crystal; symmetry; system; method; remark; result
Y4CoPd; C2/c; (010) surface, 13.1 Å film; PBEsol; -; work function 3.08 eV
La6Ir2CoAu; R3, #146; Ir-site Pt (next to 1 Co and 6 La), 1 in 6; mBEEF; -; density of states within about 0.4 eV of the Fermi level 0.835 states/eV per atom
BaSrSnO4; Cmcm, #63; -; r2SCAN-L; doubtful: it includes the strain energy of another functional's geometry; energy of mixing from Ba2SnO4 and Sr2SnO4 in the I4/mmm structure 12.36 meV/atom
InAlPSb(010); Cc, #9; 12.7 Å film; r2SCAN; -; ionization potential 5.21 eV